{"formula": "hydroxylated monoclinic HfO2(-111), with 2.3 terminal OH and 2.3 bridging OH per nm², then modified (OH replaced by Br: 3.1 per nm²)", "case": "recoil ejection of HfBr from the surface, kick along the outward normal to the group HfBr as a whole with ligands that it shared with its neighbours, which has 5 Hf-O, 1 Hf-Br and 1 Br-Hf bonds to the surface and whose Hf lies 2.05 Å below the highest atom, 1.31 nm² cell at 0 K, one trajectory after a recoil of 23.82 eV, the departing fragment being the kicked atoms with any ligands that hung on them, less any that have broken away", "xc": "r2SCAN molecular dynamics", "fragment magnetic moment from atomic-sphere integration, t = 127.3 fs [μB]": 0.00, "fragment magnetic moment from atomic-sphere integration, t = 182.8 fs [μB]": 0.00, "fragment magnetic moment from atomic-sphere integration, t = 238.3 fs [μB]": 0.00, "fragment magnetic moment from atomic-sphere integration, t = 284.8 fs [μB]": 0.00}